formula & symmetry & method & result \\
\hline
C7H6BNO3 & P2_1/c, No. 14 & r2SCAN+rVV10 & avg. Bader charge (C) 0.09 e; avg. Bader charge (H) 0.25 e; avg. Bader charge (B) 2.29 e; avg. Bader charge (O) -1.22 e; avg. Bader charge (N) -0.74 e \\
Ag6AlSn & P4/mmm, No. 123 & r2SCAN meta-GGA & avg. Bader charge (Ag) -0.21 e; avg. Bader charge (Al) 1.01 e; avg. Bader charge (Sn) 0.25 e \\
AgTa3S6 & P6_3/mcm, No. 193 & r2SCAN meta-GGA & avg. Bader charge (Ag) 0.57 e; avg. Bader charge (Ta) 1.80 e; avg. Bader charge (S) -1.00 e \\
Cs3Na2PuCl9 & P-3m1, No. 164 & r2SCAN+U & avg. Bader charge (Cs) 0.89 e; avg. Bader charge (Na) 0.88 e; avg. Bader charge (Pu) 2.29 e; avg. Bader charge (Cl) -0.75 e \\
C16H30Cl4N4O2U & P-1 & r2SCAN+rVV10 & avg. Bader charge (N) -1.34 e; avg. Bader charge (H) 0.06 e; avg. Bader charge (U) 2.87 e; avg. Bader charge (C) 0.32 e; avg. Bader charge (O) -0.94 e; avg. Bader charge (Cl) -0.68 e \\
Ta2NbCo9 & R-3m, No. 166 & r2SCAN meta-GGA & avg. Bader charge (Ta) 1.28 e; avg. Bader charge (Nb) 1.21 e; avg. Bader charge (Co) -0.42 e \\
CaYPdZn & Amm2 & r2SCAN meta-GGA & avg. Bader charge (Ca) 1.32 e; avg. Bader charge (Y) 1.55 e; avg. Bader charge (Pd) -1.80 e; avg. Bader charge (Zn) -1.07 e \\
Cs3TlAs2 & Ibam & r2SCAN+rVV10 & avg. Bader charge (Cs) 0.69 e; avg. Bader charge (Tl) 0.26 e; avg. Bader charge (As) -1.16 e \\
Li2WF6 & P42/mnm & r2SCAN+U & avg. Bader charge (Li) 0.92 e; avg. Bader charge (W) 2.75 e; avg. Bader charge (F) -0.77 e \\
Ta5Ga2Si & I4/mcm, No. 140 & r2SCAN meta-GGA & avg. Bader charge (Ta) 0.68 e; avg. Bader charge (Ga) -1.01 e; avg. Bader charge (Si) -1.39 e \\
Co2MnSe6 & C2/m, No. 12 & r2SCAN+rVV10 & avg. Bader charge (Co) 0.54 e; avg. Bader charge (Mn) 1.09 e; avg. Bader charge (Se) -0.36 e \\
Gd2W3O12 & C2/c & r2SCAN meta-GGA & avg. Bader charge (Gd) 2.29 e; avg. Bader charge (W) 3.03 e; avg. Bader charge (O) -1.14 e \\
BaPaPO2 & P4mm, No. 99 & r2SCAN meta-GGA & avg. Bader charge (Ba) 1.43 e; avg. Bader charge (Pa) 2.63 e; avg. Bader charge (P) -1.52 e; avg. Bader charge (O) -1.27 e \\
PbGaO2Cl & P2_1/m, No. 11 & r2SCAN+rVV10 & avg. Bader charge (Pb) 1.36 e; avg. Bader charge (Ga) 1.90 e; avg. Bader charge (O) -1.29 e; avg. Bader charge (Cl) -0.68 e \\
NaZnCl3 & C2/c & r2SCAN+rVV10 & avg. Bader charge (Na) 0.88 e; avg. Bader charge (Zn) 1.19 e; avg. Bader charge (Cl) -0.69 e \\
Y2Cu3Zn & Cm & r2SCAN meta-GGA & avg. Bader charge (Y) 1.62 e; avg. Bader charge (Cu) -0.86 e; avg. Bader charge (Zn) -0.66 e \\